Simulation summary

According to r2SCAN shifted to the HSE06 gap, Na$_2$TcH$_9$ (P$\bar{6}$2m) has a lowest photon energy with direct absorption coefficient α$_{dir}$ ≥ 1 μm⁻¹ of 5.89 eV, a calculated absorption edge offset above E$_g$ of 0.28 eV, a lowest photon energy with direct absorption coefficient α$_{dir}$ ≥ 10 μm⁻¹ of 6.04 eV, a direct optical absorption coefficient α at λ = 589 nm of 0.00 per μm and an ideal solar cell efficiency for a 0.5 μm thick absorber with direct absorption only of 0.0 %.

According to r2SCAN+rVV10 shifted to the HSE06 gap, C$_{12}$H$_{21}$CuN$_2$Si (P$\bar{1}$) has a lowest photon energy with direct absorption coefficient α$_{dir}$ ≥ 1 μm⁻¹ of 4.29 eV, a calculated absorption edge offset above E$_g$ of 0.00 eV, a lowest photon energy with direct absorption coefficient α$_{dir}$ ≥ 10 μm⁻¹ of 4.32 eV, a direct optical absorption coefficient α at λ = 589 nm of 0.00 per μm and an ideal solar cell efficiency for a 0.5 μm thick absorber with direct absorption only of 0.0 %.

According to r2SCAN shifted to the HSE06 gap, Nd2MoO6 (I41/acd) (remark: 4f levels left out) has a lowest photon energy with direct absorption coefficient α$_{dir}$ ≥ 1 μm⁻¹ of 3.99 eV, a calculated absorption edge offset above E$_g$ of 0.14 eV, a lowest photon energy with direct absorption coefficient α$_{dir}$ ≥ 10 μm⁻¹ of 4.82 eV, a direct optical absorption coefficient α at λ = 589 nm of 0.00 per μm and an ideal solar cell efficiency for a 0.5 μm thick absorber with direct absorption only of 0.0 %.

According to r2SCAN+rVV10 shifted to the HSE06 gap, C$_{20}$H$_{16}$MnN$_6$O$_{10}$ (P$\bar{1}$) has a lowest photon energy with direct absorption coefficient α$_{dir}$ ≥ 1 μm⁻¹ of 4.98 eV, a calculated absorption edge offset above E$_g$ of 1.53 eV, a lowest photon energy with direct absorption coefficient α$_{dir}$ ≥ 10 μm⁻¹ of 5.08 eV, a direct optical absorption coefficient α at λ = 589 nm of 0.00 per μm and an ideal solar cell efficiency for a 0.5 μm thick absorber with direct absorption only of 0.2 %.